crystal & space group & system & functional & remark & result \\
\hline
tetragonal Ta$_{4}$CoP & I422 & $\mathrm{As_{P}}$ defect, 1/4 substitution & r²SCAN & - & density of states within about 0.4 eV of the Fermi energy 0.568 states/eV per atom \\
trigonal SrCaSi$_{4}$ & P$\bar{3}$m1 & $\mathrm{Cd_{Ca}}$ defect, 1/4 substitution & r²SCAN-L & - & density of states within about 0.4 eV of the Fermi energy 0.203 states/eV per atom \\
Sr6Y3CdAg5 & C2/m & far pair & BEEF-vdW & - & density of states within about 0.4 eV of the Fermi energy 0.989 states/eV per atom \\
tetragonal La$_{2}$Zn$_{4}$Ga$_{3}$Sn & P$\bar{4}$m2 & neutral $\mathrm{B_{i}}$ defect, 30 atoms/cell & r²SCAN & - & density of states within about 0.4 eV of the Fermi energy 0.326 states/eV per atom \\
monoclinic Hf$_{3}$ZrN$_{2}$ & C2/m & - & r²SCAN & - & density of states within about 0.4 eV of the Fermi energy 0.624 states/eV per atom \\
hexagonal Ti$_{5}$Sn$_{3}$ & P6$_{3}$/mcm & $\mathrm{Lu_{Sn}}$ defect, 1/12 substitution & r²SCAN+SOC & - & density of states within about 0.4 eV of the Fermi energy 0.895 states/eV per atom \\
tetragonal Y$_{2}$PtAl & P4/mmm & neutral $\mathrm{V_{Al}}$ defect, 32 atoms/cell & PBEsol & - & density of states within about 0.4 eV of the Fermi energy 0.532 states/eV per atom \\
monoclinic Cu$_{2}$ZnSnSeTe$_{3}$ & Cm & - & LDA & - & density of states within about 0.4 eV of the Fermi energy 0.181 states/eV per atom \\
Zr2S3 & P-31c & neutral S vacancy, 40-atom cell & r²SCAN & - & density of states within about 0.4 eV of the Fermi energy 0.457 states/eV per atom \\
L12 AuCu$_{3}$ & - & vanadium-on-copper substitution, 1/24 substitution & HSE06 & - & density of states within about 0.4 eV of the Fermi energy 0.246 states/eV per atom; spin polarisation near the Fermi level 3.07 %; highest spin moment of any atom 2.550 μ_B \\
tetragonal La$_{9}$ScSn$_{2}$ & P4/mmm & neutral $\mathrm{V_{Sn}}$ defect, 24 atoms/cell & LDA & - & density of states within about 0.4 eV of the Fermi energy 1.367 states/eV per atom \\
tetragonal VCuGa$_{2}$ & P4/mmm & neutral vanadium-on-copper antisite defect, 32 atoms/cell & HSE12s & - & density of states within about 0.4 eV of the Fermi energy 0.230 states/eV per atom \\
triclinic TiRhPtCu & P$\bar{1}$ & - & SCAN+rVV10 & - & density of states within about 0.4 eV of the Fermi energy 0.289 states/eV per atom \\
orthorhombic Nb$_{2}$Al$_{3}$ & Fdd2 & $\mathrm{Zn_{Al}}$ defect (10-fold site), 1/18 substitution & PBEsol & - & density of states within about 0.4 eV of the Fermi energy 0.519 states/eV per atom \\
trigonal Sr$_{2}$RuGa$_{6}$ & P$\bar{3}$ & $\mathrm{Sn_{Ga}}$ defect, 1/18 substitution & mBEEF & - & density of states within about 0.4 eV of the Fermi energy 0.422 states/eV per atom \\
Ta2AlC MAX phase & P63/mmc & Mg substituting for Al, 1 in 8 & PBEsol & - & density of states within about 0.4 eV of the Fermi energy 0.315 states/eV per atom \\
hexagonal CaPd$_{12}$ & P6/mmm & $\mathrm{Cd_{Pd}}$ defect (15-fold site), dopant: Cd, 8.33% & N12 & doubtful & density of states within about 0.4 eV of the Fermi energy 1.274 states/eV per atom \\
MgYSc4Se8 & R3m & neutral Sc vacancy (4-fold site), 28-atom cell & HSE06 & - & density of states within about 0.4 eV of the Fermi energy 0.247 states/eV per atom \\
tetragonal CaNiGa$_{6}$ & P4/mmm & $\mathrm{Al_{Ga}}$ defect (9-fold site), 1/24 substitution & HISS & - & density of states within about 0.4 eV of the Fermi energy 0.215 states/eV per atom \\
PdF3 & R-3c & neutral F vacancy, 32-atom cell & LDA & - & density of states within about 0.4 eV of the Fermi energy 0.570 states/eV per atom \\
CuAl2-type FeGe$_{2}$ & - & $\mathrm{Li_{Ge}}$ defect, 1/16 substitution & r²SCAN+rVV10 & - & density of states within about 0.4 eV of the Fermi energy 0.406 states/eV per atom; spin polarisation near the Fermi level -12.54 %; total spin moment m$_{s}$ of the cell 14.03 μ_B; highest spin moment of any atom 2.160 μ_B \\
trigonal HfZrNb$_{2}$N$_{4}$ & P3m1 & neutral $\mathrm{Nb_{Zr}}$ defect, 32 atoms/cell & r²SCAN & - & density of states within about 0.4 eV of the Fermi energy 0.263 states/eV per atom \\
tetragonal Ca$_{2}$Zn$_{3}$Ga$_{4}$Al & P$\bar{4}$m2 & neutral $\mathrm{V_{Zn}}$ defect (5-fold site), 40 atoms/cell & PBEsol & - & density of states within about 0.4 eV of the Fermi energy 0.322 states/eV per atom \\
monoclinic Sn$_{2}$Ge$_{5}$Si & Pm & - & AM05 & - & density of states within about 0.4 eV of the Fermi energy 0.076 states/eV per atom \\